Q: What does r2SCAN give for an In atom (bonded to 5 O; 3.60 Å from the defect) at interstitial H (charge +1; as a hydroxyl; nearest metals In at 2.6 Å, In at 2.8 Å, In at 2.9 Å, In at 3.2 Å and In at 3.3 Å) in In₂O₃ in the amorphous state (remark: not checked against measurements; a learned potential made the glass; without the cell's charged background, about 0.2 eV higher per unit of positive charge; with the core hole its sign may differ)?
A: The ΔEB(In 1s, initial state) with respect to the pristine-film In average is 0.28 eV and the In 1s binding energy shift in the initial-state approximation, relative to the same atom without the defect is 0.01 eV.

Q: What does HSE06 on r2SCAN+rVV10 geometries give for a vacuum-separated HfO₂ (010) slab containing 4 cation planes and constructed from the non-centrosymmetric orthorhombic structure (space group Pca2_1) (polar axis c, with 2 H2O taken up on each face per 26 Å² cell) (remark: not checked against measurements)?
A: The ΔE vs. bulk m-phase (P21/c) and free H₂O at 0 K is 41.5 meV per cation and the relative energy of the parent bulk polymorph, referenced to bulk monoclinic P21/c is 72.4 meV per cation.

Q: What does HSE06 give for an adatom of Na on free-standing monolayer phosphorene (remark: depends on the cell's size; such values missed their lab check)?
A: The ε(+/0) − Ev is 1.06 eV, the donor ionization energy (+/0) is 0.53 eV, the position of the +1/0 defect transition level relative to E_vac is -4.40 eV, the acceptor ionization energy (0/−) is 1.80 eV, the Ec − ε(0/−) is -0.20 eV and the position of the 0/-1 defect transition level relative to E_vac is -3.66 eV.

Task: estimate the r2SCAN result for Sc substituting for Al at the metastable form of the coincidence interface of Al3Sc(111) with N-terminated wurtzite AlN(000-1) (one antisite atom per 1.16 nm², matched at 4:13 surface cells, rotated by 13.9°, AlN strained by 3.2% and 3.2%) (remark: this method missed its lab check; an idealized interface, with no sites tried inside the AlN; the clean interface may be only metastable; the fracture surfaces are metastable; a lower, rearranged form isn't counted; the conductor would break within itself first).
Answer: Rice–Wang change in the work of separation per antisite atom on the Al₃Sc fracture surface (negative if embrittling) 0.25 eV and areal change in work of separation, antisite atom on the Al₃Sc fracture surface 0.03 J/m^2

Q: What does PBE0-D3(BJ) give for the gas-phase reaction Al(CH3O)(CH3)2 → Al(CH3O)(CH3) + CH3 (remark: not checked against measurements)?
A: The enthalpy change for the reaction at 298 K is 332.0 kJ/mol and the entropy change of the reaction at 298 K and 1 bar is 148 J/(mol K).

Q: What does r2SCAN give for an unsupported (110) film with a thickness of 0.67 nm, made of W [Im3̄m, no. 229] (3 atomic layers, with 7 Cl atoms/nm² adsorbed in an ordered layer on the top face) (remark: not checked against measurements; the adsorbed atoms are so close that they probably repel and overlap)?
A: The energy of adsorption per chlorine atom from 1/2 Cl₂, negative when bound, neglecting zero-point vibrations is -2.66 eV.

Q: What does scalar-relativistic r2SCAN give for an isolated neutral V–Br atom pair (lowest electronic state found, spin-unrestricted)?
A: The ⟨S**2⟩ at r = 2 Å is 6.02.

Task: estimate the r2SCAN-D4//ωB97X-D3(BJ) result for the gas-phase ion-pair dissociation e⁻ + SiOClBr → SiClBr⁺ + O⁻ + e⁻ (remark: not checked against measurements).
Answer: reaction threshold energy from thermochemistry at 0 K 13.28 eV

Task: estimate the r2SCAN+rVV10//rev-vdW-DF2 result for the reaction Al(N(CH3)2)(iPr-amd)* → Al(N(CH3)2)* + iPr-amd* on Al/Ni-terminated NiAl(110) (iPr-amd: N,N'-diisopropylacetamidinate) (remark: the same calculation in rev-vdW-DF2 missed its lab check; the saddle has no imaginary mode on a rigid slab; DFT didn't follow the whole path).
Answer: activation energy from the adsorbed reactant 1.53 eV

Task: estimate the RPBE//rev-vdW-DF2 result for Mo(NH₃)Cl₂ on Mo/N-terminated β-Mo₂N(001) (remark: the same calculation in rev-vdW-DF2 missed its lab check).
Answer: formation energy (reference phases: Mo(s), HCl(g), NH₃(g), H₂(g)) -2.56 eV

Q: What does harmonic transition-state theory on optB88-vdW//rev-vdW-DF2 give for CH₃CH₂I* → CH₂CH₂I* + H* on Cu(111) (remark: the same calculation in rev-vdW-DF2 missed its lab check on barriers; a reactant or product has no intact minimum)?
A: The log10 of the forward rate coefficient in s⁻¹ at 200 °C is -5.1, the log10 of the forward rate coefficient in s⁻¹ at 300 °C is -2.0, the log10 of the forward rate coefficient in s⁻¹ at 400 °C is 0.1 and the log10 of the reactive sticking probability at 300 °C is -12.1.

Task: estimate the HSE06-D3(BJ)//r2SCAN+rVV10 result for the reaction Al* + 3 HCl(g) + TMEDA(g) → Al vacancy holding 3 H + AlCl3(TMEDA)(g) (TMEDA = tetramethylethylenediamine) at a top Al atom (originally bonded to 3 O) on clean a-Al₂O₃ (1.11 nm² cell) (remark: not checked against measurements; one patch of a glass that a learned potential made).
Answer: overall reaction energy per atom removed -3.86 eV

Q: What does RPBE give for the asymmetric 21.8° grain boundary (1 -5 3)/(1 -17 5) (Σ21) in fluorite NiSi2 (remark: not checked against measurements)?
A: The EGB is 0.88 J/m^2.

Q: What does r2SCAN+rVV10 give for wurtzite Al₀.₆₇Sc₀.₃₃N alloyed with B at 16.7% of the cation sites (stress-free, one quasi-random Al24Sc16B8N48 cell)?
A: The mean Born effective charge of aluminum at right angles to the c axis is 2.64 e, the mean c-axis Born effective charge of Al is 2.80 e, the mean Born effective charge of scandium at right angles to the c axis is 3.17 e, the mean c-axis Born effective charge of Sc is 3.40 e, the mean Born effective charge of boron at right angles to the c axis is 2.49 e and the mean c-axis Born effective charge of B is 2.20 e.

Q: What does RPBE//rev-vdW-DF2 give for the reaction Hf(CH3NCH2)* → Hf* + CH3NCH2* on Hf/N-terminated HfN(100) (remark: this method puts whole depositions too far uphill; the program warned about an electronic state)?
A: The energy change of the surface reaction, each species adsorbed on its own is 0.92 eV.

Q: What does r2SCAN ΔSCF on r2SCAN+rVV10 geometries give for a Cl atom (bonded to Si of the surface; Cl-surface Si 2.02 Å; one of 3 alike) of the adsorbed product of the step HfCl3* → HfCl2* + Cl* (earlier: HfCl4 dissociates at its bond to Cl) on bare β-Si3N4(0001) (coverage 0.67 per nm²) (remark: its lab check passed, but had no case like this; the surface is metastable, as it has a lower form; the product may have lower forms)?
A: The Cl 2p3/2 binding energy (referenced to the vacuum level of the adsorbate-free surface, calibrated to one measured line) is 204.54 eV.

Q: What does HSE06 (relaxed in HSE06) give for hydrogen interstitial defect in a-In-Ga-O, In/Ga = 3/1 (180-atom sample no. 4) (remark: a learned potential made the glass; the activation energy is too high, to judge by measurements)?
A: The migration energy for long-range transport measured from the global-minimum site, charge state +1 is 1.18 eV.

Task: estimate the r2SCAN result for Ti-for-Si substitution at the (114)[11̄0] symmetric tilt grain boundary in WSi₂ with the C11b structure (substituting for Si 0.2 Å from the boundary plane, one solute atom per 0.82 nm²) (remark: not checked against measurements).
Answer: energy of the segregated solute minus that of the solute on a substitutional site in bulk WSi₂ -1.48 eV

Q: What does HSE06 (relaxed in HSE06) give for O_i defect in amorphous In-Ga-Zn oxide, cation ratio In:Ga:Zn = 4:1:1 (at a site where it rests at charge 0 as a peroxide ion, with O bonded to Zn at 2.01 Å, In at 2.21 Å, In at 2.65 Å, and O bonded to In at 2.20 Å, In at 2.26 Å) (remark: a learned potential made the glass; not checked against measurements, and a related check on crystals missed; the RPA puts such levels lower in energy; one site in one model; includes a lasting rearrangement of the glass)?
A: The Ec − ε(0/2−) is 0.35 eV.

Task: estimate the transition-state theory on r2SCAN+rVV10 result for the reaction [C2H3O2]* + MoO2Cl2 → Cl* + [C2H3O2]MoO2Cl* at a full inhibitor layer of acetic acid (bound by AcOH + OH* → C2H3O2* + H2O; 3.9 per nm²) on amorphous Ta₂O₅ surface with an OH density of 4.7 nm⁻² (1.27 nm² cell, gas at 10 Pa) (remark: not checked against measurements; a lower path may exist; from a constrained structure, not a true saddle; in the adsorbed product the ligand only bridges to the surface; one patch of a glass that a learned potential made; the product can fall back, so it assumes a further step that takes 1 s; the reference layer relaxed to a lower form; the slab has a lower form; the top may be a constrained point on the way into the layer; with estimated vibrations).
Answer: log10 of the net rate per site in s⁻¹ at 250 °C, for this reaction in the absence of competing ones -6.0, log10 of the net rate per site in s⁻¹ at 400 °C, for this reaction in the absence of competing ones -8.0 and log10 of the net rate per site in s⁻¹ at 550 °C, for this reaction in the absence of competing ones -9.2

Q: What does HSE06 give for a C dangling bond back-bonded to three Si atoms near the interface of SiO₂ on the polar (0001) and (000-1) faces of 4H-SiC (0.8 Å into the 4H-SiC from interface 2, the C face, (000-1), of 4H-SiC against SiO2, total charge 0, reaction: C• + H2 → C-H + H) (remark: one path at one site in one model; this method missed its lab check)?
A: The Ea (forward) is 0.65 eV, the barrier height for the reverse reaction is 0.55 eV and the energy of the final state relative to the initial state is 0.10 eV.

Q: What does ωB97M-V//ωB97X-D3(BJ) give for gaseous TiF(OH) (name: fluoro(hydroxo)titanium)?
A: The spin multiplicity of the ground state is 3.

Q: What does rev-vdW-DF2 give for S replacing one Ni atom in the topmost atomic layer of the Ni-terminated (100) surface of δ-Ni₂Si (axes b < a < c, S relaxes off the site) (remark: run without spin, though it may be magnetic; metastable, as the impurity lies lower away from the site)?
A: The height h of S above the top atoms of the bare surface is 0.95 angstrom, the off-site relaxation distance of sulfur is 2.08 angstrom, the r(S–nearest Ni) is 2.18 angstrom, the r(S–nearest Si) is 2.19 angstrom, the S Bader charge is -0.79 e and the largest shift in a host atom's position is 0.33 angstrom.

Task: estimate the ωB97X-D3(BJ) result for gaseous IrCp(CO)(PMe3)⁺ (doublet, cation of: carbonyl(cyclopentadienyl)(trimethylphosphine)iridium).
Answer: shortest center-to-ligand Ir-C distance 1.891 angstrom, longest center-to-ligand Ir–C distance 2.261 angstrom, Ir–P separation 2.295 angstrom, C–Ir–Cg angle (Cg = Cp ring centroid) 133 °, angle C-Ir-P 93 ° and angle between the Ir–Cp centroid vector and the Ir–P bond 131 °

Q: What does r2SCAN (VASP) give for the Si_C substitutional defect at a (0001) double Shockley SF (DSSF) with (6,2) stacking in SiC [P6₃mc, no. 186] (4H polytype, Zhdanov numbers counted towards the Si face, charge 0)?
A: The closest Si–Si contact distance (site nearest the fault plane) is 2.143 angstrom, the off-center displacement of Si at the site closest to the fault plane is 0.01 angstrom, the shortest silicon–silicon interatomic distance well away from the fault is 2.146 angstrom, the off-center displacement of Si far from the fault is 0.02 angstrom and the relaxation volume at a bulk-like site far from the fault plane is 15.7 Å3.

Task: estimate the RPBE//rev-vdW-DF2 result for the MoBr/Mo(111) adsorption system (remark: the same calculation in rev-vdW-DF2 missed its lab check).
Answer: formation energy relative to Mo(s), HBr(g) and H₂(g) -1.91 eV

Task: estimate the PBE0-D3(BJ)//ωB97X-D3(BJ) result for the gas-phase dissociative electron attachment e⁻ + SiMe2(iPr) → SiMe(iPr) + CH3⁻ (remark: not checked against measurements).
Answer: reaction threshold energy from thermochemistry at 0 K 2.92 eV

Q: What does HSE06 give for Ca₂Rh₅B₄ [Fmmm, no. 69] (r2SCAN structure, axes a < b < c)?
A: The ballistic conductance per unit area across the (001) plane is 0.409 ×10¹⁵ S/m², the ballistic conductance per unit area across the (100) plane is 0.373 ×10¹⁵ S/m², the ballistic conductance per unit area across the (010) plane is 0.341 ×10¹⁵ S/m², the ballistic conductance per unit area across the (110) plane is 0.372 ×10¹⁵ S/m², the ballistic conductance per unit area across the (101) plane is 0.390 ×10¹⁵ S/m² and the ballistic conductance per unit area across the (011) plane is 0.399 ×10¹⁵ S/m².

Task: estimate the HSE06-D3(BJ) on r2SCAN+rVV10 geometries result for a single oxygen atom on an unsupported h-BN monolayer missing one nitrogen atom (the relaxed defect's two sides differ, and one is called the upper, where it lands from above).
Answer: total spin moment Ms 1 Bohr magnetons and calculated Eg at Γ (71-atom periodic sheet) 2.00 eV

Q: What does DD-PBE0 on HSE06 geometries give for N on O's site next to interstitial H in HfSiO4 [I41/amd] (charge -1, spin 1/2, about C1 symmetry, nucleus: O with 1 Si at 1.61 Å and 2 Hf at 2.18 to 2.19 Å, 2.19 Å from the atom with the most spin) (remark: this charge is never the stable one; the sign means little, as η is near 1)?
A: The ¹⁷O NQCC is -2.73 MHz.

Q: What does transition-state theory on optB88-vdW//r2SCAN+rVV10 give for the reaction O-H* + Ru(EtCp)2 → O-Ru(EtCp)* + EtCpH (Ru(EtCp)2 = bis(ethylcyclopentadienyl)ruthenium) at a full inhibitor layer of trimethoxy(propyl)silane (bound by Si(nPr)(OMe)3 + H* → SiC5H13O2* + CH4O; 2.0 per nm²) on amorphous WO₃ with 4.1 × 10¹⁴ OH/cm² (model of W native oxide) (1.46 nm² cell, gas at 10 Pa) (remark: not checked against measurements; a surface atom is drawn up, over an unknown barrier; no saddle was found; one patch of a glass that a learned potential made; the products lie above the transition state; with estimated vibrations)?
A: The log10 of the probability of reaction per gas-surface collision at 250 °C is -25.1.

Task: estimate the RPBE ΔSCF on r2SCAN+rVV10 geometries result for a Co atom (in C6H5CoO; bonded to 6 C, and to 2 Rh of the surface) of the adsorbed product of the step CoCp(CO)2 → Co(C5H5)(CO)* + CO* on bare Rh(111) surface (coverage 1.01 per nm²) (remark: its lab check passed, but had no case like this; its calibration, in a metal, may not carry over; the product may have lower forms; less sure for a transition metal in a compound).
Answer: EB(Co 2p3/2) (EF = 0, calibrated to one experimental line) 778.73 eV